First-principles data

compound; system; method; remark; harmonic wavenumber [cm⁻¹]
α-cristobalite SiO2(101) surface with 4.9 single silanol groups per nm²; band of the In-O stretch of OH bonded to In (one mode per cell) at the reacting site after the step In-O-H* + HfCl4 → In-O-HfCl3* + HCl (earlier: InMe3 binds at O-H and loses Me as CH4, then H2O replaces the grafted group's Me with OH, releasing CH4 (twice)), cell covering 1.6 square nanometres; DFT-PBEsol; "such values missed their lab check in r2SCAN+rVV10; another conformer than in r2SCAN+rVV10; the product may have lower forms"; 553